* Ca$_4$GeSe$_5$ in #79, neutral hydrogen interstitial defect, 30-atom cell: DFT (r2SCAN) maximum host-atom displacement 0.607 Å
* CaAl2O4 in P21/m, Ce substituting for Ca, 1 in 4: DD-PBE0 (remark: doubtful) theoretical largest gap near E$_F$ 2.945 eV
* Ga4Te2SeS, neutral Ga vacancy (site 5 of 8) in a sheet, 32-atom cell: DFT (PBEsol) (remark: doubtful) electron affinity χ 5.28 eV
* ordered Cs$_{0.5}$K$_{1.5}$ScInO$_4$ in #12: DFT (PBEsol) V/N 14.7 Å3/atom
* Al$_2$Ni$_2$Y (100) surface in #139, 8.1 Å film: optPBE-vdW density of states N(E) averaged over approximately E$_F$ ± 0.2 eV 0.722 states/eV per atom
* ZrNb3V8 in P3m1, neutral Nb vacancy (next to 4 Nb and 12 V), 36-atom cell, from the pure elements: r²SCAN+D3(BJ) E$_{form}$ 6.05 eV
* brookite O$_2$Ti (010) surface, 4.6 Å film: BLYP (remark: doubtful: it includes the strain energy of another functional's geometry) surface energy per unit area 0.63 J m-2; vs measured: O2Ti (brookite, Pbca): mean surface energy 1 J/m² (calorimetry)
* GeS$_2$ in #122, vanadium substitutional on germanium, 1 in 16: hybrid DFT (HSE06) theoretical largest gap near E$_F$ 2.348 eV, theoretical energy separation between the highest filled and lowest empty states 2.348 eV, cell spin magnetic moment 1 μ_B, highest spin moment of any atom 0.999 μ_B; vs measured: undoped GeS2 (phase not stated): band gap 3.4 eV
* Co$_3$FeNi$_3$ (11-20) surface in #160, 4.9 Å film: DFT (r2SCAN) density of states N(E) averaged over approximately E$_F$ ± 0.2 eV 0.854 states/eV per atom, near-E$_F$ spin polarization -62.52 %, highest spin moment of any atom 3.264 μ_B
* Al$_6$CoCu$_2$Ni$_3$ in #38, neutral nickel monovacancy (site 3 of 3), 24-atom cell: DFT (PBEsol) mean outward displacement of first-shell atoms from the defect site -0.072 Å, maximum host-atom displacement 0.074 Å
* Se$_4$TeZr in #12, isolated sheet, 2 layers: r²SCAN+rVV10 electron affinity χ 4.70 eV
* LaTe$_4$Y$_3$ in #65, neutral lanthanum-on-yttrium antisite defect (site 1 of 2), 32-atom cell: DFT (r2SCAN) density of states N(E) averaged over approximately E$_F$ ± 0.4 eV 0.612 states/eV per atom